orthorhombic CuBa₂S₃ (space group Immm); r2SCAN; E_form -1.70 eV atom⁻¹
rhombohedral InB₄N₃As₂ (space group R3m); PBEsol; E_form 0.07 eV atom⁻¹
tetragonal Sr₄OSe₃ (space group P4/mmm); PBEsol; E_form -2.09 eV atom⁻¹
trigonal Mn₂LuSb₂ (space group P-3m1); MACE-MPA-0 (machine-learned potential); E_form -0.18 eV atom⁻¹
TlAlPAs (space group P3m1); WC; E_form -0.11 eV atom⁻¹
rhombohedral Li₅Br₄F (space group R-3m); HSE06; E_form -1.87 eV atom⁻¹
tetragonal ScYSi (space group I4/mmm); PBEsol; E_form -0.70 eV atom⁻¹
tetragonal VTiCN (space group P4mm); SOGGA; E_form -1.15 eV atom⁻¹
trigonal Sr₂NH (strontium nitride hydride) (space group P-3m1); PET-MAD-S 1.6 (machine-learned potential); E_form -0.71 eV atom⁻¹
cubic Sr₃PBr₃ (space group Pm-3m); r2SCAN; E_form -2.17 eV atom⁻¹
orthorhombic Al₂In₂As₃Sb (space group Pmm2); LDA (remark: doubtful: it includes the strain energy of another functional's geometry); E_form -0.25 eV atom⁻¹
trigonal FeCa₂O₃ (space group P-3m1); PBEsol; E_form -2.27 eV atom⁻¹
monoclinic Zn₂Cd₂TeS₃ (space group Cm); r2SCAN+D4; E_form -0.79 eV atom⁻¹
monoclinic BiAl₂PTe₄ (space group P2/m); LDA; E_form -0.02 eV atom⁻¹
trigonal Zn₂AgNi₂Ca (space group P-3m1); LDA (remark: doubtful: it includes the strain energy of another functional's geometry); E_form -0.12 eV atom⁻¹
rhombohedral GaNiZnBa (space group R3m); PBEsol; E_form -0.28 eV atom⁻¹
orthorhombic HfZr₂N (space group Immm); r2SCAN; E_form -1.02 eV atom⁻¹
Nb8Tl (space group Fmmm); SevenNet-l3i5 (machine-learned potential); E_form 0.13 eV atom⁻¹
tetragonal Cu₂TiCaGe (space group I-4m2); optPBE-vdW; E_form -0.26 eV atom⁻¹
tetragonal ZnRhHf₂ (space group P4/mmm); WC (remark: doubtful: it includes the strain energy of another functional's geometry); E_form -0.54 eV atom⁻¹
rhombohedral InK₃Cl₆ (space group R-3); PBEsol; E_form -1.69 eV atom⁻¹
trigonal RuNb₂TiN₄ (space group P-3m1); HSE06; E_form -0.85 eV atom⁻¹
monoclinic In₂Ag₂SeTe₃ (space group C2); r2SCAN; E_form -0.41 eV atom⁻¹
rhombohedral Al₂Se₃ (aluminum selenide) (space group R-3m); LDA; E_form -0.81 eV atom⁻¹; vs observed: Al2Se3 (monoclinic, Cc): formation enthalpy -566.9 kJ/mol, or -1.175 eV/atom (298.15 K)
PtTe5 (space group P2/m); PET-OMat-S (machine-learned potential); E_form -0.18 eV atom⁻¹
monoclinic ZnSn₂PbTe₄ (space group C2/m); PBEsol; E_form -0.25 eV atom⁻¹
RbMgAsBr6 (space group P312); r2SCAN+SOC; E_form -1.34 eV atom⁻¹
trigonal AlGa₂NSb₂ (space group P3m1); HSE06; E_form 0.16 eV atom⁻¹
Na3TaS2Se2 (space group Fmm2); AM05 (remark: doubtful: it includes the strain energy of another functional's geometry); E_form -1.00 eV atom⁻¹
tetragonal Rb₂SeBr₄ (space group I4/mmm); r2SCAN+SOC; E_form -1.32 eV atom⁻¹
trigonal AlGaAg₂O₄ (space group P-3m1); PBEsol; E_form -1.69 eV atom⁻¹
tetragonal LaAg₂Si₂ (space group P4/mmm); r2SCAN; E_form -0.42 eV atom⁻¹